Simulation summary

Compound & Space group & System & Theory & Remark & Result \\
\hline
triclinic ordered GeSe$_{0.25}$S$_{0.75}$ & P$\bar{1}$ & substitutional Sn on the Se site, ordered alloy & r2SCAN+rVV10 & this charge state isn't settled & tin Bader net charge at a total defect charge of +4 0.79 e; tin Bader net charge at a total defect charge of +1 0.38 e; tin Bader net charge at a total defect charge of 0 0.28 e; tin Bader net charge at a total defect charge of -2 0.02 e \\
SnF$_{4}$(001) & - & top Sn atom (originally bonded to 6 F) carrying 3 CH3COO (the surface has 3 F fewer), surface unit cell of 1.65 nm² & r2SCAN+rVV10 & - & Bader net atomic charge (NAC) of Sn 2.71 e; overall QTAIM (Bader) charge of the ligands -1.69 e; outward movement of the Sn atom 1.87 Å; shortest bond distance from the Sn atom to the surface 2.14 Å; number of surface bonds retained by the Sn atom 2 \\